## Fd-3m C(110) on F-43m ZnSe(110), fit 2
r²SCAN+rVV10 results
shortest distance across: 2.00 Å

## R-3m CuRhO2(10-14) on Pm-3m SrTiO3(110)
r²SCAN+rVV10 with HSE06 band edges results
valence offset (film less substrate): 1.48 eV
conduction offset (film less substrate): 0.434 eV